First-principles data

[HSE06 hybrid DFT] HfRhIn5 in P4/mmm: electronic DOS in a window of about ±0.2 eV centered on the Fermi energy = 0.305 states/eV per atom
[rMS-RPBEl] YReNi4 in F-43m, constrained to the YMnNi4 lattice: electronic DOS in a window of about ±0.2 eV centered on the Fermi energy = 0.984 states/eV per atom, spin polarisation in the vicinity of the Fermi level = -36.06 %, highest spin moment of any atom = 1.636 Bohr magnetons
[LDA (VWN)] Au4AgIn in Cmmm: electronic DOS in a window of about ±0.2 eV centered on the Fermi energy = 0.306 states/eV per atom
[WC] La4SbP2Se in P2/m: electronic DOS in a window of about ±0.2 eV centered on the Fermi energy = 0.327 states/eV per atom
[SCAN+rVV10] VCrB2 in Amm2, +0.75% (001) biaxial strain: electronic DOS in a window of about ±0.2 eV centered on the Fermi energy = 0.520 states/eV per atom, ⟨vF⟩ = 3.643 10⁵ m/s
[DFT (PBEsol)] Ba3BiO in Pm-3m, +2% (111) biaxial strain: electronic DOS in a window of about ±0.2 eV centered on the Fermi energy = 0.531 states/eV per atom, total energy per atom referenced to zero strain = 5.422 meV per atom, mean biaxial stress (tension positive) = 1.444 GPa
[HSE06 hybrid DFT] CaHgGa6 in P4/mmm, at 5 GPa: electronic DOS in a window of about ±0.2 eV centered on the Fermi energy = 0.193 states/eV per atom
[DFT-LDA] Hf4WN4 in I4/m, +2.4% (100) biaxial strain: electronic DOS in a window of about ±0.2 eV centered on the Fermi energy = 0.201 states/eV per atom
[r2SCAN meta-GGA] BaCu3O4 in Cmmm, uniaxial strain ∥ [001]: +2.25%, transverse dimensions constant: electronic DOS in a window of about ±0.2 eV centered on the Fermi energy = 0.381 states/eV per atom, tension-positive uniaxial stress = 1.326 GPa
[r2SCAN meta-GGA] TiCoNi2 in P4/mmm: electronic DOS in a window of about ±0.2 eV centered on the Fermi energy = 0.467 states/eV per atom, ⟨vF⟩ = 2.247 10⁵ m/s, spin polarisation in the vicinity of the Fermi level = -87.21 %, arithmetic mean of the Voigt and Reuss shear moduli = 112.4 GPa, polycrystalline Young's modulus (Hill) = 285.0 GPa, C11 = 295.8 GPa
[vdW-DF-cx] KCd2Hg2As3 in R-3m: electronic DOS in a window of about ±0.2 eV centered on the Fermi energy = 0.059 states/eV per atom
[r2SCAN meta-GGA] TiRhPtCu in Pmmm, at 3 GPa: electronic DOS in a window of about ±0.2 eV centered on the Fermi energy = 0.196 states/eV per atom, ⟨vF⟩ = 4.277 10⁵ m/s
[HSE06 hybrid DFT] TiCrIr6 in P4/mmm: electronic DOS in a window of about ±0.2 eV centered on the Fermi energy = 0.551 states/eV per atom, spin polarisation in the vicinity of the Fermi level = 22.06 %, highest spin moment of any atom = 2.640 Bohr magnetons
[DFT (PBEsol)] NbVRu3Si2 in R3m, +3% (0001) biaxial strain, out-of-plane dimension fixed: electronic DOS in a window of about ±0.2 eV centered on the Fermi energy = 0.120 states/eV per atom, total energy per atom referenced to zero strain = 41.82 meV per atom, mean biaxial stress (tension positive) = 14.57 GPa
[DFT-LDA] BaPdGa6 in P4/mmm, -1% (001) biaxial strain (remark: doubtful): electronic DOS in a window of about ±0.2 eV centered on the Fermi energy = 0.338 states/eV per atom
[DFT (PBEsol)] Nb2TaMo6 in C2/m: electronic DOS in a window of about ±0.2 eV centered on the Fermi energy = 0.498 states/eV per atom
[HSE06 hybrid DFT] Fe2Co in P-3m1, -1.2% (0001) biaxial strain: electronic DOS in a window of about ±0.2 eV centered on the Fermi energy = 0.260 states/eV per atom, spin polarisation in the vicinity of the Fermi level = -25.03 %, highest spin moment of any atom = 2.988 Bohr magnetons
[DFT (PBEsol)] U2N2Te in I4/mmm: electronic DOS in a window of about ±0.2 eV centered on the Fermi energy = 1.451 states/eV per atom, spin polarisation in the vicinity of the Fermi level = 97.98 %, highest spin moment of any atom = 1.462 Bohr magnetons
[AM05] LaB4C4 in P-6m2, +2.4% biaxial strain in the (0001) plane, other dimensions held: electronic DOS in a window of about ±0.2 eV centered on the Fermi energy = 0.443 states/eV per atom
[DFT (PBEsol)] Pu3Si2 in P4/mbm: electronic DOS in a window of about ±0.2 eV centered on the Fermi energy = 3.600 states/eV per atom, spin polarisation in the vicinity of the Fermi level = 77.10 %, highest spin moment of any atom = 4.898 Bohr magnetons
[DFT (PBEsol)] Ag3Pd3InSb in Imm2, -2.4% (010) biaxial strain: electronic DOS in a window of about ±0.2 eV centered on the Fermi energy = 0.391 states/eV per atom, total energy per atom referenced to zero strain = 13.61 meV per atom, mean biaxial stress (tension positive) = -5.550 GPa
[DFT (PBEsol)] MgSc2Fe in P4/mmm: electronic DOS in a window of about ±0.2 eV centered on the Fermi energy = 0.468 states/eV per atom
[BLYP] BaIr in Cmcm: electronic DOS in a window of about ±0.2 eV centered on the Fermi energy = 0.533 states/eV per atom
[WC] MgAuB4 in P6/mmm: electronic DOS in a window of about ±0.2 eV centered on the Fermi energy = 0.302 states/eV per atom
[TASK] Mo3Ge in P63/mmc: electronic DOS in a window of about ±0.2 eV centered on the Fermi energy = 0.538 states/eV per atom
[OFR2] UAuCu4 in F-43m: electronic DOS in a window of about ±0.2 eV centered on the Fermi energy = 2.188 states/eV per atom, spin polarisation in the vicinity of the Fermi level = 49.21 %, highest spin moment of any atom = 0.382 Bohr magnetons
[DFT (PBEsol)] PtNi7 in Cmmm, +0.8% (001) biaxial strain: electronic DOS in a window of about ±0.2 eV centered on the Fermi energy = 1.616 states/eV per atom, spin polarisation in the vicinity of the Fermi level = -76.46 %, highest spin moment of any atom = 0.660 Bohr magnetons, total energy per atom referenced to zero strain = 1.154 meV per atom, mean biaxial stress (tension positive) = 2.110 GPa
[DFT (PBEsol)] Hf3TiCu6 in Amm2: electronic DOS in a window of about ±0.2 eV centered on the Fermi energy = 0.815 states/eV per atom, spin polarisation in the vicinity of the Fermi level = 2.67 %, highest spin moment of any atom = 0.323 Bohr magnetons
[r2SCAN meta-GGA] Cd4PbTe5 in R-3m, at 4.5 GPa (remark: doubtful): electronic DOS in a window of about ±0.2 eV centered on the Fermi energy = 0.200 states/eV per atom
[r2SCAN meta-GGA] VFe2Pt2 in C2/m, -2% uniaxial strain parallel to [010] (remark: doubtful): electronic DOS in a window of about ±0.2 eV centered on the Fermi energy = 0.685 states/eV per atom, spin polarisation in the vicinity of the Fermi level = -22.62 %, highest spin moment of any atom = 2.996 Bohr magnetons
[mBEEF] Fe2Au6Li in C2/m, constrained to the Fe2Au6Cu lattice: electronic DOS in a window of about ±0.2 eV centered on the Fermi energy = 0.593 states/eV per atom, spin polarisation in the vicinity of the Fermi level = -59.67 %, highest spin moment of any atom = 3.299 Bohr magnetons
[rVV10] SrRuAs in P4/nmm: electronic DOS in a window of about ±0.2 eV centered on the Fermi energy = 0.680 states/eV per atom, arithmetic mean of the Voigt and Reuss shear moduli = 26.12 GPa, polycrystalline Young's modulus (Hill) = 62.18 GPa, C11 = 102.8 GPa, C12 = 29.40 GPa, C13 = 18.78 GPa